Within r²SCAN+rVV10, a surface Ru atom (bonded to 3 H and 9 Ru, and to Al of the adsorbate; 0.1 Å above the adsorbate-free surface's top heavy atom) beside intact adsorbed AlCl3 on Ru(0001), with a full layer of H in fcc hollows (coverage 0.99 per nm²) is found to have a bond length Ru-H of 1.76 Å, a shortest bond length Ru-Ru of 2.69 Å, a longest bond length Ru-Ru of 2.72 Å and a bond length Ru-Al (to the adsorbate) of 2.78 Å.

Within r²SCAN+rVV10, a surface Ru atom (bonded to H, 6 Al and 4 Ru, and to C of the adsorbate; 0.1 Å above the adsorbate-free surface's top heavy atom; one of 2 alike) beside intact adsorbed MgCp2 on RuAl(110) (clean surface) (adsorbate coverage of 1.00 per nm²) (remark: partly dissociated, with a bond stretched by over 18%; at best metastable, as a reacted form is lower) is found to have a bond length Ru-H of 1.87 Å, a shortest bond length Ru-Al of 2.56 Å, a longest bond length Ru-Al of 2.67 Å, a shortest bond length Ru-Ru of 2.75 Å, a longest bond length Ru-Ru of 3.22 Å and a bond length Ru-C (to the adsorbate) of 2.44 Å.